Calculated properties

Compound; Symmetry; Case; Theory; Calculated VBM–CBM gap [eV]
tetragonal ordered Ba0.5Sr0.5TiSn2O6; I4mm; -1% biaxial strain parallel to (001); evGW0@r2SCAN; 3.19